Calculated properties

- Ti10Ge3Si3 (Amm2), As substituting for Si (site 2 of 2), 1 in 6: HSE06 (remark: doubtful: it includes the strain energy of another functional's geometry) substitutional energy -0.56 eV
- intermetallic W2Ir3Co3 (P-6m2, #187), Rh_Ir center, 16.7% Rh: PBEsol cell parameter a 5.339 Å, lattice parameter c 4.181 Å, mean distance between the dopant and its 12 nearest neighbours 2.636 Å, relative change in mean atomic volume -0.369 %
- iron cobalt silicide FeCoSi (Pnma, #62), (010) face, 5.6 Å film: PBEsol D(E) averaged from about 0.2 eV below to about 0.2 eV above E_F 0.871 states/eV per atom, spin polarisation in the vicinity of the Fermi level -33.54 %, maximum local spin moment 2.401 μB
- (100) intermetallic Ni4Cu3 surface (I4/mmm, #139), 4.9 Å film: r2SCAN average nearest-neighbor distance 2.386 Å, distance between the top and bottom atomic planes of the slab 3.703 Å, minimum interatomic distance 2.333 Å